Q: What does hybrid DFT (HSE06) give for near-interfacial V_O defect with one H atom added, a-HfO2 on a-SiO2 (1.5 Å into the a-SiO2 from interface 1) (remark: one site in one model; the defect moves or rebonds away from this site)?
A: The total spin moment in charge state -1 is 0.00 μB, the d(H–Si), shortest bond of the H atom, q = -1 is 1.473 Å and the Q(H) from IAO analysis, charge state -1 is -0.13 e.

Q: What does harmonic transition-state theory on optB88-vdW//rev-vdW-DF2 give for the reaction Ru(tmm)(CO)3* → Ru(CO)3* + tmm* on Al-terminated RuAl(100) precovered with 6.2 CH3 per nm² (1.61 nm² cell, tmm: trimethylenemethane) (remark: the same calculation in rev-vdW-DF2 missed its lab check on clean surfaces' barriers; a lower path may have been missed; DFT didn't follow the whole path; the saddle is mainly another motion than the bond's breaking; may be too fast, as any rise to the separated fragments isn't counted)?
A: The log10(k_f/s⁻¹) at 200 °C is -3.9, the log10(k_f/s⁻¹) at 300 °C is -1.2, the log10(k_f/s⁻¹) at 400 °C is 0.6 and the log10 of the unblocked reaction probability per gas-surface encounter at 300 °C (no blocking by the layer) is -12.2.

Task: estimate the RPBE//rev-vdW-DF2 result for the reaction SiH4* → SiH3* + H* on Si-terminated NbSi2(10-12) precovered with 16.9 Nb per nm² (1.53 nm² cell) (remark: the surface itself rearranges; counts from the reactant's rearranged layer; the layer is metastable; the clean surface's value is doubtful).
Answer: E_TS(covered) − E_TS(clean), both relative to the gas phase -1.63 eV

Q: What does r²SCAN-D4/SMD//B3LYP-D4 give for the aqueous cleavage of the Si-H bond of Si-H on the dimer of a nine-atom cage cut from Si(100) and capped with H (a cluster model of silicon) by NH2O⁻ (3 further explicit waters, etchant at 1 mol/L, an alternative to the lowest path found, associative path) (remark: this method missed its lab check)?
A: The ΔG‡ at 25 °C (maximum rise in G from the reactants or any prior minimum) is 61.0 kJ mol⁻¹.

Task: estimate the r²SCAN+rVV10 result for the etch step *GaF + HCl(g) → *GaF-Cl + H (on 1 N) (HCl splitting its H-Cl bond) on GaN(10-10) with each surface Ga terminated by one F and each surface N by one H (in-plane cell area of 0.99 nm²) (remark: charges from the smooth valence density).
Answer: overall Bader (AIM) charge on the atoms of gas-phase origin at the TS geometry -0.16 e and summed Bader partial charge of the atoms supplied by the gas (after reaction, before product desorption) -0.19 e

Task: estimate the PBEsol ΔSCF on r²SCAN+rVV10 geometries result for a C atom (bonded to 3 H and Al) of intact adsorbed AlMe2Cl on bare (-111) surface of monoclinic ZrO2 (adsorbate coverage of 0.75 per nm²) (remark: its lab check passed, but had no case like this).
Answer: C 1s core ionization energy (relative to the vacuum level of the surface with no adsorbate, calibrated using one experimental peak) 288.40 eV

Task: estimate the PBEsol ΔSCF on r²SCAN+rVV10 geometries result for a C atom (bonded to 2 H, C and Zn; one of 2 alike) of intact adsorbed ZnEt2 on clean Si0.5Ge0.5(100)-p(2×2) with buckled dimers (adsorbate coverage of 0.82 per nm²) (remark: not checked against measurements; one random arrangement of the alloy; at best metastable, as a reacted form is lower).
Answer: C 1s chemical shift relative to C bonded to 2 H, C and Zn in gas-phase Zn(C2H5)2 -1.67 eV

Q: What does DFT (r2SCAN) give for Cu9Mg2Y [P6_3/mmc] (at the r2SCAN equilibrium geometry)?
A: The average carrier speed at the Fermi level is 5.76 ×10⁵ m/s.

Task: estimate the PBE0-D3(BJ)/SMD//B3LYP-D4 result for the cleavage of the Si–O bond in Si(OH)3-OSi(CH3)3 (a model cluster for a silylated oxide or low-k dielectric) by aqueous HF2⁻ (associative attack at 1 molar etchant, with 3 more water molecules included explicitly) (remark: this method missed its lab check; in ωB97M-V/SMD it lies below a neighboring minimum, so is no barrier from that side).
Answer: Gibbs free energy change ΔG on going from the separated reactants to the second TS (Si–O scission) at 25 °C 45.5 kJ mol⁻¹

Q: What does DFT (r2SCAN) give for Y_Hf in the Mo(110)/m-HfO2(010)/Mo(110) stack (2.6 angstrom from the electrode's outer atomic plane at interface no. 1, bonding partners 1 Mo and 5 O, 9.4×10¹³ per square centimetre) (remark: one site in one model; not checked against measurements)?
A: The defect formation energy with E_F at the electrode Fermi level, relative to bulk hcp Y and hcp Hf is -0.45 eV.

Task: estimate the harmonic transition-state theory on rev-vdW-DF2 result for the reaction CH3OH* → CH3* + OH* on Rh(211) precovered with 1.7 hfac per nm² (1.78 nm² cell, hfac: hexafluoroacetylacetonate) (remark: this method missed its lab check on clean surfaces' barriers; the layer has a lower arrangement that the search missed; the search may have missed a lower arrangement of the layer; any barrier to entering the layer is left out).
Answer: log10 of the unblocked reaction probability per gas-surface encounter at 300 °C (no blocking by the layer) -5.3

Task: estimate the DD-r²SCAN result for substitutional Co on the La site (Co_La) in hexagonal La2O3 [P-3m1] (total magnetic moment 5 μB for q = +3 and 6 μB for q = +2) (remark: the same atoms are lower as another defect; may be a broken-symmetry spin state; the spin is unsure; such values missed their lab check).
Answer: relaxation energy in charge state +3, from the equilibrium geometry of charge state +2 1.07 eV, S_HR in charge state +3, from the geometry of charge state +2 44, effective vibrational quantum ħΩ at charge +3 along the generalized coordinate Q between charge states +3 and +2 20 meV, relaxation energy in charge state +2, from the equilibrium geometry of charge state +3 1.22 eV, S_HR in charge state +2, from the geometry of charge state +3 46 and effective vibrational quantum ħΩ at charge +2 along the generalized coordinate Q between charge states +3 and +2 22 meV